rutile titanium dioxide, Mo(Ti) defect, charge 0, spin 1, about C2h symmetry, nucleus: O with 3 Ti at 1.94 to 1.97 Å, 5.44 Å from the atom with the most spin, mean of 2 alike by r2SCAN on HSE06 geometries (remark: in a test radical the isotropic part was over 25% off the all-electron value) -> isotropic ¹⁷O hyperfine coupling a -1.02 MHz, axial ¹⁷O hyperfine coupling b (A∥ = a + 2b) 0.04 MHz